First-principles data

[ωB97X-D3(BJ)] gaseous SiH2(NHtBu)2⁺, doublet, cation of: bis(tert-butylamino)silane (BTBAS): lowest Hirshfeld spin population on one tert-butylamido ligand = 0.09, highest Hirshfeld spin population on one tert-butylamido ligand = 0.87